First-principles data

Q: What does MACE-MPA-0 (machine-learned potential) give for Ti3NbC4 [R-3m]?
A: The elastic tensor component C44 is 220.1 GPa, the VRH Poisson's ratio is 0.216, the longitudinal sound velocity v_l (polycrystalline) is 9.816 km s⁻¹, the polycrystalline shear wave velocity is 5.910 km s⁻¹ and the θ_D from elastic constants is 889.2 K.